{"formula": "CuSn2Sb3", "sg": "Cc", "xc": "RPBE", "remark": "−0.47 eV on another face", "energy of adsorption of COOH (GGA-RPBE) [eV]": -0.23}
{"formula": "Fe2Si", "sg": "P-3m1", "case": "(0001) surface", "xc": "RPBE", "energy of adsorption of COOH (GGA-RPBE) [eV]": -0.77, "energy of adsorption of HCOO (GGA-RPBE) [eV]": -1.91, "E_ads(COOH) − E_ads(HCOO) (RPBE) [eV]": 1.141}
{"formula": "CuSiAsTe", "sg": "R3m", "xc": "RPBE", "remark": "−0.76 eV and −0.52 eV on other faces", "energy of adsorption of COOH (GGA-RPBE) [eV]": -1.04}
{"formula": "Heusler Co2FeSn", "sg": "Fm-3m", "case": "(110) surface", "xc": "RPBE", "energy of adsorption of COOH (GGA-RPBE) [eV]": -0.74, "energy of adsorption of HCOO (GGA-RPBE) [eV]": -1.11, "E_ads(COOH) − E_ads(HCOO) (RPBE) [eV]": 0.37}
{"formula": "Ni4InSb", "sg": "Cmcm", "case": "(100) surface plane, slab: large", "xc": "RPBE", "energy of adsorption of COOH (GGA-RPBE) [eV]": -1.10, "energy of adsorption of HCOO (GGA-RPBE) [eV]": -1.31, "E_ads(COOH) − E_ads(HCOO) (RPBE) [eV]": 0.21}
{"formula": "W6Fe7", "sg": "R-3m", "case": "(0001) surface plane, slab: large", "xc": "RPBE", "energy of adsorption of COOH (GGA-RPBE) [eV]": -1.77, "energy of adsorption of HCOO (GGA-RPBE) [eV]": -2.14, "E_ads(COOH) − E_ads(HCOO) (RPBE) [eV]": 0.368}
{"formula": "CsZnTl4", "sg": "Cmcm", "xc": "RPBE", "remark": "−0.49 eV on another face", "energy of adsorption of COOH (GGA-RPBE) [eV]": -0.13}
{"formula": "FeCo2", "sg": "I4/mmm", "case": "(110) surface plane, slab: large", "xc": "RPBE", "energy of adsorption of COOH (GGA-RPBE) [eV]": -0.78, "energy of adsorption of HCOO (GGA-RPBE) [eV]": -1.23, "E_ads(COOH) − E_ads(HCOO) (RPBE) [eV]": 0.452}
{"formula": "Ni2SnTe2", "sg": "P6_3/mmc", "case": "(0001) surface plane", "xc": "RPBE", "energy of adsorption of COOH (GGA-RPBE) [eV]": 0.59, "energy of adsorption of HCOO (GGA-RPBE) [eV]": 0.52, "E_ads(COOH) − E_ads(HCOO) (RPBE) [eV]": 0.062}
{"formula": "Nb2Co3Ga", "sg": "P6_3/mmc", "case": "(0001) surface plane, slab: large", "xc": "RPBE", "energy of adsorption of COOH (GGA-RPBE) [eV]": -1.08, "energy of adsorption of HCOO (GGA-RPBE) [eV]": -1.62, "E_ads(COOH) − E_ads(HCOO) (RPBE) [eV]": 0.531}
{"formula": "Fe2Co2Al", "sg": "R-3m", "case": "(01-15) surface", "xc": "RPBE", "energy of adsorption of COOH (GGA-RPBE) [eV]": -0.87, "energy of adsorption of HCOO (GGA-RPBE) [eV]": -1.28, "E_ads(COOH) − E_ads(HCOO) (RPBE) [eV]": 0.408}
{"formula": "CaFe2As2", "sg": "I4/mmm", "case": "(001) surface plane", "xc": "RPBE", "energy of adsorption of COOH (GGA-RPBE) [eV]": -0.86, "energy of adsorption of HCOO (GGA-RPBE) [eV]": -2.77, "E_ads(COOH) − E_ads(HCOO) (RPBE) [eV]": 1.911}
{"formula": "Ni2SbTe2", "sg": "P6_3/mmc", "case": "(0001) surface plane, slab: large", "xc": "RPBE", "energy of adsorption of COOH (GGA-RPBE) [eV]": 0.71, "energy of adsorption of HCOO (GGA-RPBE) [eV]": 0.64, "E_ads(COOH) − E_ads(HCOO) (RPBE) [eV]": 0.07}